* ScRuSi [P-62m], Sn substituting for Si (9-fold site), 1 in 9: HSE03 electronic density of states near the Fermi level (within about 0.4 eV) 0.177 states/eV per atom
* Cs₂KRbTeSe₅ [Cm, monoclinic]: SCAN (remark: doubtful: it includes the strain energy of another functional's geometry) enthalpy of formation -0.97 eV atom⁻¹
* V3Mn2Al2 [R-3m], neutral Al vacancy, 28-atom cell, from the pure elements: PBEsol defect formation energy 4.04 eV
* Sc₂CuNi₅Ge [Cm, monoclinic]: LDA electronic density of states near the Fermi level (within about 0.4 eV) 0.656 states/eV per atom
* YGaI4 [C2/m]: LDA lowest optical phonon frequency at Γ (imaginary shown as negative) 34.32 cm⁻¹
* ordered Mg₀.₂₅Cd₀.₇₅Te [Amm2, orthorhombic], copper at the cadmium position (site 1 of 2), 1 out of 12: r2SCAN+D4 substitution energy E_sub 1.62 eV
* MoRuRhCo [Pm]: r2SCAN unit-cell edge length a 5.329 Å, unit-cell parameter b 4.238 Å, c 5.361 Å
* MnP-type WP [Pnma]: BEEF-vdW electronic density of states near the Fermi level (within about 0.2 eV) 0.395 states/eV per atom